{"formula": "elemental silicon", "case": "interstitial fluorine atom adjacent to an interstitial fluorine atom, charge 0, C2h symmetry, local vibrational mode: the highest of 2 found about its light atoms", "xc": "PBEsol at r²SCAN's lattice", "remark": "further local modes may be missing", "vibrational wavenumber in the harmonic approximation using a cell with 64 sites and a single k point [cm^-1]": 541}
{"formula": "monoclinic hafnium(IV) oxide", "sg": "P21/c", "case": "nitrogen atom occupying an oxygen lattice site adjacent to a scandium atom occupying a hafnium lattice site, charge +1, at a 3-fold site of O, C1 symmetry, local vibrational mode: the only one, mainly a stretch of O-N", "xc": "HSE06 at r²SCAN's lattice", "remark": "its lab check passed, but had no case like this", "harmonic frequency ω [cm^-1]": 1040}
{"formula": "α-cristobalite SiO2(101) with 4.9 single silanols per nm²", "case": "band of the O-H stretch of weakly hydrogen-bonded OH bonded to Si (one mode per cell) at the reacting site before the step O-H* + RuCp2 → O-Ru(C5H5)* + CpH, 1.6 nm² cell", "xc": "PBEsol", "remark": "such values missed their lab check in r2SCAN+rVV10", "harmonic frequency ω [cm^-1]": 3493}
{"formula": "β-trisilicon tetranitride", "case": "titanium atom occupying a silicon lattice site adjacent to an interstitial hydrogen atom, charge -2, Cs symmetry, local vibrational mode: the 5th highest of 7, mostly of atoms other than the defect's H", "xc": "r2SCAN", "harmonic frequency ω [cm^-1]": 1207}
{"formula": "hydroxylated α-Al2O3(0001) with a bridging OH density of 15.3 nm⁻²", "case": "band of the Al-O stretch of OH bonded to two Al (mixed with the motion of the slab's own bonds; one mode per cell) at the reacting site after the step O-H* + SiMe3Cl → O-SiMe3* + HCl, supercell cross-section 1.4 nm²", "xc": "rev-vdW-DF2", "remark": "such values missed their lab check in r2SCAN+rVV10; the product may have lower forms; less sure, as it couples to atoms that were held", "harmonic frequency ω [cm^-1]": 649}
{"formula": "4H-carborundum", "sg": "P63mc", "case": "antisite carbon on the silicon sublattice, 4H polytype, charge 0, C3v symmetry, local vibrational mode: the 2nd highest of 3, 2-fold degenerate, in a phonon gap", "xc": "r2SCAN", "remark": "its lab check passed, but had no case like this", "harmonic frequency ω [cm^-1]": 689, "wavenumber ν̃ in the harmonic approximation from the smaller displacement set of the XC functional comparison [cm^-1]": 692, "harmonic LVM frequency (defect carbon as ¹³C instead of ¹²C) [cm^-1]": 685}